Crystal	Space group	System	Functional	Remark	Result
Ti3ZrHf2N6	Cm	(001) biaxial strain, ε = +1%	MACE-MPA-0 (machine-learned potential)	-	total energy per atom referenced to zero strain 3.007 meV/atom; mean in-plane normal stress in the tension-positive convention 4.416 GPa
ordered Cd0.5Zn0.5Te0.5Se0.5	R3m	shear strain of +3.6% between the [1-100] and [0001] directions	PBE+D3(BJ)	doubtful: it includes the strain energy of another functional's geometry	total energy per atom referenced to zero strain 1.679 meV/atom
B3PAs2	Imm2	(100) biaxial strain, ε = +0.8%	GFN1-xTB (tight binding)	-	total energy per atom referenced to zero strain 1.941 meV/atom; mean in-plane normal stress in the tension-positive convention 3.011 GPa
Bi4Sb2Te9	C2/m	+1.5% biaxial strain in the (001) plane	PET-OMat-S+D3(BJ) (machine-learned potential)	-	total energy per atom referenced to zero strain 2.334 meV/atom; mean in-plane normal stress in the tension-positive convention 0.746 GPa
NiCo2Si6	Immm	+1.5% strain along the [001] axis, no transverse cell relaxation	MACE-MPA-0 (machine-learned potential)	-	total energy per atom referenced to zero strain 2.767 meV/atom; uniaxial stress (tension positive) 4.403 GPa
CoNiSi2	Pmc21	+1.5% biaxial strain in the (010) plane	GFN1-xTB (tight binding)	-	total energy per atom referenced to zero strain 3.958 meV/atom; mean in-plane normal stress in the tension-positive convention 2.901 GPa
B20 CoSi	-	-3% strain along the [001] axis, no transverse cell relaxation	PBEsol	-	total energy per atom referenced to zero strain 13.79 meV/atom; uniaxial stress (tension positive) -14.11 GPa
wurtzite InP	-	shear strain of +6.75% between the [11-20] and [1-100] directions	PBE	-	total energy per atom referenced to zero strain 11.62 meV/atom; shearing stress 2.077 GPa
W2Ti2Si3Ge	Pmm2	+1% biaxial strain in the (010) plane	PET-OMat-S (machine-learned potential)	-	total energy per atom referenced to zero strain 2.250 meV/atom; mean in-plane normal stress in the tension-positive convention 2.203 GPa
CuAu-ordered InGaSb2	P-4m2	+2% biaxial strain in the (001) plane, other dimensions held	LDA	-	total energy per atom referenced to zero strain 8.275 meV/atom; mean in-plane normal stress in the tension-positive convention 2.046 GPa
PtNi3Ge2Si2	Pm	+3% biaxial strain in the (001) plane	SevenNet-0 (machine-learned potential)	-	total energy per atom referenced to zero strain 10.07 meV/atom; mean in-plane normal stress in the tension-positive convention 3.855 GPa
Li2CaSiO4	P3121	+2.4% uniaxial strain along [0001]	PET-OMat-S (machine-learned potential)	-	total energy per atom referenced to zero strain 3.305 meV/atom; uniaxial stress (tension positive) 3.937 GPa
YLa	R3m	(0001) biaxial strain, ε = -1.5%	PET-OMAD-S (machine-learned potential)	-	total energy per atom referenced to zero strain 2.131 meV/atom; mean in-plane normal stress in the tension-positive convention -0.712 GPa
ordered W0.5Mo0.5Ru3	P-6m2	+2% strain along the [0001] axis, no transverse cell relaxation	PET-OMAD-S (machine-learned potential)	-	total energy per atom referenced to zero strain 9.567 meV/atom; uniaxial stress (tension positive) 10.80 GPa
Ni3Pd3FeMn	P-4m2	(001) biaxial strain, ε = +1%	PET-OMat-S (machine-learned potential)	-	total energy per atom referenced to zero strain 1.593 meV/atom; mean in-plane normal stress in the tension-positive convention 1.893 GPa
Al2CTe	R3m	uniaxially strained by -3% along [1-100]	PBE	-	total energy per atom referenced to zero strain 8.607 meV/atom; uniaxial stress (tension positive) -4.346 GPa
ordered HfS1.5Se0.5	-	2D sheet, uniaxially strained in-plane by +3%, normal to a shortest lattice vector, remaining dimensions unchanged	RPBE	-	total energy per atom referenced to zero strain 7.672 meV/atom; σ2D (uniaxial, tensile positive) 2.086 N/m
GeSiC	Imm2	+2% biaxial strain in the (001) plane, other dimensions held	PET-OMat-S (machine-learned potential)	-	total energy per atom referenced to zero strain 9.252 meV/atom; mean in-plane normal stress in the tension-positive convention 4.994 GPa
ZnMg5O6	P31m	shear strain of +2.25% between the [11-20] and [0001] directions	rigid-ion Morse (force field)	-	total energy per atom referenced to zero strain 0.769 meV/atom; shearing stress 0.915 GPa
GeBi2Te4	-	2D sheet, +0.5% equibiaxial in-plane strain	PET-OMAD-S (machine-learned potential)	-	total energy per atom referenced to zero strain 0.256 meV/atom; mean in-plane stress (σxx + σyy)/2 (negative in compression) 0.346 N/m
ordered InSe0.75S0.25	Cm	+3% biaxial strain in (100), no Poisson relaxation	PET-MAD-S 1.6+D3(BJ) (machine-learned potential)	-	total energy per atom referenced to zero strain 15.05 meV/atom; mean in-plane normal stress in the tension-positive convention 2.547 GPa
Li6PBi	P-6m2	(0001) biaxial strain, ε = +1.5%	PBE	-	total energy per atom referenced to zero strain 2.229 meV/atom; mean in-plane normal stress in the tension-positive convention 1.316 GPa
RhRu3	Pm-3m	(110) biaxial strain, ε = +2%	PET-MAD-S 1.6 (machine-learned potential)	-	total energy per atom referenced to zero strain 18.31 meV/atom; mean in-plane normal stress in the tension-positive convention 10.49 GPa
RuMnAs	P-62m	(0001) biaxial strain, ε = -1.5%	SevenNet-l3i5 (machine-learned potential)	-	total energy per atom referenced to zero strain 4.295 meV/atom; mean in-plane normal stress in the tension-positive convention -3.239 GPa
In4GaP2Sb3	R3m	+1.6% uniaxial strain along [0001]	PET-OMat-S (machine-learned potential)	-	total energy per atom referenced to zero strain 1.797 meV/atom; uniaxial stress (tension positive) 1.172 GPa
antifluorite Na2S	-	(001) biaxial strain, ε = +0.8%	r2SCAN	-	total energy per atom referenced to zero strain 0.498 meV/atom; mean in-plane normal stress in the tension-positive convention 0.592 GPa
cubic AlP	-	(110) biaxial strain, ε = +2.4%	SevenNet-l3i5+D3(BJ) (machine-learned potential)	-	total energy per atom referenced to zero strain 12.46 meV/atom; mean in-plane normal stress in the tension-positive convention 4.026 GPa
orthorhombic tridymite (SiO2)	C2221	uniaxially strained by +2% along [010]	non-SCC DFTB (tight binding)	-	total energy per atom referenced to zero strain 1.401 meV/atom; uniaxial stress (tension positive) 1.710 GPa
ordered Zr0.5Ti0.5Se2	I-4m2	uniaxially strained by +3% along [100]	PBEsol	-	total energy per atom referenced to zero strain 10.20 meV/atom; uniaxial stress (tension positive) 4.549 GPa
Ni2Pt4Ge2Si	Amm2	(001) biaxial strain, ε = -2%	PET-OMat-S (machine-learned potential)	-	total energy per atom referenced to zero strain 8.333 meV/atom; mean in-plane normal stress in the tension-positive convention -4.587 GPa
Ni3FeLi2O8	R-3m	uniaxially strained by +1.5% along [0001]	PET-OMat-S (machine-learned potential)	-	total energy per atom referenced to zero strain 1.183 meV/atom; uniaxial stress (tension positive) 2.608 GPa
AgNaClBr	R3m	(0001) biaxial strain, ε = -0.75%	PET-OMat-S (machine-learned potential)	-	total energy per atom referenced to zero strain 0.375 meV/atom; mean in-plane normal stress in the tension-positive convention -0.327 GPa